[rev-vdW-DF2//r²SCAN+rVV10] SiMe3(NMe2) adsorbed on Ge(110), with one H on each top Ge atom, coverage 0.74 per nm², intact (remark: not checked against measurements): adsorption energy, defined as E(adsorbate/surface) − E(surface) − E(free adsorbate) = -0.42 eV
[optB88-vdW//rev-vdW-DF2] SiCl₃F on Co/Si-terminated CoSi₂(110) (remark: the same calculation in rev-vdW-DF2 missed its lab check): energy of adsorption (negative = exothermic) = -0.51 eV, ΔE_form (ref. HF(g), SiH₄(g), HCl(g), H₂(g)) = -4.28 eV